DFT results

formula; functional; E_rel (start = 0) [eV]
Si: silicon with 3 Si removed, in charge state −1, structure f1a4c1; PBEsol; -0.73